First-principles data

With PBEsol, we obtain for MoHf₂N₃ (P3̄m1) a ρ_calc of 12.63 g/cm^3, an avg. NN distance r_NN of 2.201 Å, a cell length a of 3.159 Å, a lattice parameter c of 7.528 Å and a mean distance d_avg of the 6 nearest atoms from the Hf site of 2.221 Å.